First-principles data

- NiWO4 (space group P2/c): SCAN net magnetic moment μ 0.33 Bohr magnetons per atom